crystal & symmetry & case & theory & remark & defect formation energy [eV] \\
\hline
Ti$_5$Ni$_4$P$_4$ & P$\bar{1}$, no. 2 & neutral Ti monovacancy (VTi) (11-fold site), 26-atom supercell, referenced to the pure elements & DFT (PBEsol) & doubtful: it relaxed to a cell whose proportions differ from the given one's by over 8% & 3.46 \\
Ba$_2$Zn$_4$InGe$_3$ & P$\bar{4}$m2, no. 115 & neutral N at an interstitial site (N$_\text{i}$), 30-atom supercell, referenced to the pure elements & BEEF-vdW & doubtful: it includes the strain energy of another functional's geometry & 1.19 \\
Ru$_3$IrCu$_2$Al$_6$ & P4mm, no. 99 & neutral Ru monovacancy (VRu) (site 1 of 3), 48-atom supercell, referenced to the pure elements & r2SCAN+SOC & doubtful: it includes the strain energy of another functional's geometry & 1.50 \\
NbS$_2$F$_2$ & P$\bar{1}$, no. 2 & neutral Nb monovacancy (VNb), 30-atom supercell, referenced to the pure elements & rVV10 & - & 5.24 \\
Mg$_2$Cd$_4$SeTe$_5$ & Pmm2, no. 25 & neutral Te monovacancy (VTe) (site 3 of 5), 24-atom supercell, referenced to the pure elements & HSE06 hybrid DFT & doubtful: it includes the strain energy of another functional's geometry & 2.66 \\
PdAuAgIn & P4$_2$/mmc, no. 131 & neutral antisite Au on the In sublattice (AuIn), 32-atom supercell, referenced to the pure elements & r2SCAN meta-GGA & - & 0.43 \\
ordered La$_4$As$_{2.5}$P$_{0.5}$ & I$\bar{4}$, no. 82 & neutral La monovacancy (VLa) (3-fold site), 28-atom supercell, referenced to the pure elements & DFT (PBEsol) & - & 2.07 \\
Ca$_2$Pd$_3$AuGa$_4$ & P$\bar{4}$m2, no. 115 & neutral antisite Au on the Ca sublattice (AuCa), 30-atom supercell, referenced to the pure elements & r2SCAN meta-GGA & - & 2.59 \\
Ir3Ni5Si8 & Cm & neutral Si vacancy (site 5 of 6), 32-atom cell, from the pure elements & TM & doubtful: it includes the strain energy of another functional's geometry & 3.32 \\
ordered Cd$_{0.75}$Zn$_{0.25}$Te & Pm, no. 6 & neutral Cd monovacancy (VCd) (site 3 of 3), 32-atom supercell, referenced to the pure elements & DFT (PBEsol) & doubtful & 2.35 \\
Sc$_6$InN$_7$ & R$\bar{3}$, no. 148 & neutral O at an interstitial site (O$_\text{i}$), 28-atom supercell, referenced to the pure elements & r2SCAN meta-GGA & - & 0.98 \\
H$_6$CdI$_2$C$_2$N$_2$O$_2$ & P$\bar{1}$, no. 2 & neutral Ar at an interstitial site (Ar$_\text{i}$), 30-atom supercell, referenced to the pure elements & TM & doubtful: it includes the strain energy of another functional's geometry & 0.76 \\
Ba$_3$Cu$_3$Si$_2$ & R$\bar{3}$m, no. 166 & neutral Ba monovacancy (VBa) (14-fold site), 32-atom supercell, referenced to the pure elements & r2SCAN meta-GGA & - & 0.33 \\
ScSbSe2Te & - & neutral Te vacancy (next to 3 Sb) in a sheet, 30-atom cell, from the pure elements & MACE-MPA-0 (machine-learned potential) & - & 1.31 \\
CaZn$_2$P$_2$ & P$\bar{3}$m1, no. 164 & neutral antisite Ca on the Zn sublattice (CaZn), 30-atom supercell, referenced to the pure elements & r2SCAN meta-GGA & - & -0.23 \\
Sr$_2$MgPoO$_6$ & C2/m, no. 12 & neutral antisite Po on the Sr sublattice (PoSr), 30-atom supercell, referenced to the pure elements & r2SCAN+D3(BJ)-ATM & - & 5.61 \\